Computed values

Compound & Space group & Case & Method & Remark & Result \\
\hline
(1,3-cyclohexadiene)(methylcyclopentadienyl)iridium adsorbed on bare Cu(111) & - & coverage 0.67 per nm², intact & r²SCAN+rVV10 & - & shortest non-bonded adsorbate H to surface Cu distance 2.37 Å; largest change in iridium-carbon bond length on adsorption 0.015 Å \\
a free-standing (111) film of 10 cation layers cut from monoclinic (P21/c) HfO2 & - & bare & PBEsol on r²SCAN+rVV10 geometries & not checked against measurements & surface energy γ (mean of both faces) 1.40 J/m2; energy with respect to the bulk monoclinic (P21/c) phase 212.3 meV per cation; absolute value of the vacuum-level discontinuity across the film 0.00 eV \\
InGaZnO$_{4}$ (amorphous, quench rate = 3 K/ps) & - & O atom (bonded to 1 Ga and 2 Zn; 2.72 Å from the defect) at an O vacancy (charge +2; the missing O was bonded to 2 Ga and 1 Zn; nearest metals Ga at 1.9 Å, Ga at 2.0 Å, Zn at 2.7 Å, Zn at 2.8 Å and Zn at 3.2 Å) & LAK on r²SCAN geometries & such values missed their lab check; a learned potential made the glass & C_Q(¹⁷O) 4.98 MHz \\
thermal ALD of RhSi on Si-terminated MnP-type RhSi(011) (axes b < a < c) from Rh(Me-amd)(CO)2, then SiH2I2 & - & doses: 10 Pa for 2 s then 100 Pa for 10 s, with 5 s purges, Me-amd: N,N'-dimethylacetamidinate & a mean-field microkinetic model on rev-vdW-DF2 (worse than guessing on published processes) & this model missed its lab check; growth from the precursor alone may be false; the precursor already loosens a ligand as it lands; the model has no sink for the precursor's carbon, so any that stays limits growth; no growth of RhSi, with solid C favoured; that may be false, as this functional puts deposition too far uphill & net areal density of Rh atoms added per cycle at 100 °C 0.00 atoms/nm²; net areal density of Si atoms added per cycle at 100 °C 0.00 atoms/nm² \\
bare Mo(110) & - & Cl atom (in Cl4W; bonded to W, and to Mo of the surface; one of 2 alike) of the adsorbed product of the step WCl5 → WCl4* + Cl*, coverage 0.89 per nm² & r²SCAN on r²SCAN+rVV10 geometries & the product may have lower forms & initial-state Bader charge of Cl (no core hole) -0.61 e; Bader charge of Cl with the core hole (hole charge included) -0.06 e; gain in QTAIM electron population of the adsorbate due to the core hole (exaggerates the charge transfer) 0.71; difference between the highest and lowest initial-state Cl 2p3/2 shifts of like atoms 0.09 eV \\
adsorbed Rh 5-mer on O-modified Ru(0001) (2×2 adlayer, θ = 1/4, hcp threefold sites) & - & non-reacted adsorption configuration & r²SCAN+rVV10 & this method missed its lab check; rests on an intact structure that is metastable against reacting with the surface; the program warned about an electronic state; the slab's magnetism may be an artefact & energy of the heaped or upright form less the flat-lying form 1.12 eV \\
HI adsorbed on hydroxylated anatase TiO$_{2}$(001) with 4.7 × 10¹⁴ terminal OH per cm² & - & coverage 0.78 per nm², reacted: split into I (on Ti) and H (on O), 1 I-H bond opened & ωB97M-V//r²SCAN+rVV10 & not checked against measurements; the real surface's reconstruction is left out; other products may be lower & reactive adsorption energy from the gas (negative if exothermic) -0.86 eV \\
rutile SnO$_{2}$ & P4$_{2}$/mnm, no. 136 & hafnium dopant on a tin site, uncharged defects, concentration 1×10^20 cm^-3 & HSE06 (partly with r²SCAN force constants) + T-matrix and Boltzmann transport & the same calculation in r2SCAN missed its lab check & average inverse phonon lifetime due to defects at 1.5 THz 0.55 ns⁻¹; average inverse phonon lifetime due to defects at 2 THz 4.4 ns⁻¹; average inverse phonon lifetime due to defects at 3 THz 57 ns⁻¹; average inverse phonon lifetime due to defects at 4 THz 36 ns⁻¹; average inverse phonon lifetime due to defects at 6 THz 19 ns⁻¹; average inverse phonon lifetime due to defects at 8 THz 26 ns⁻¹ \\
gas-phase reaction RuOF → RuF + O & - & - & rev-vdW-DF2//PBE0-D3(BJ) & not checked against measurements; a ground state's spin is unsure; spin-orbit coupling is treated only roughly & ΔH_298K of reaction 621.1 kJ/mol \\
bare W(110) & - & reaction OctSH → C8H17S* + H* (by S-H scission; OctSH = 1-octanethiol), 1.48 nm² cell & optB88-vdW//r²SCAN+rVV10 & not checked against measurements & reaction energy before product desorption, relative to the separated reactants -3.72 eV \\
bare Cu2O(111) & - & ordered monolayer of the phosphonic acid C11H23O3P (R-PO(OH)2 → RPO3H* + H*, R = undec-10-enyl, H* on a surface anion), 4.84 molecules per nm², 3 per cell & rev-vdW-DF2 & this kind of calculation missed its lab check; a non-stoichiometric surface may be more stable; not every molecule is bonded to the surface; protons moved, so the layer isn't quite the equation's product; includes a rearrangement of the surface & film thickness from the topmost atom of the uncoated substrate to the topmost atom of the monolayer, ignoring hydrogen 14.4 Å \\
gas-phase dissociation Ta(iPr)F4⁺ → Ta(iPr)F3⁺ (rearranged) + F & - & - & ωB97M-V//ωB97X-D3(BJ) & not checked against measurements & dissociation energy (T = 0 K) 3.73 eV \\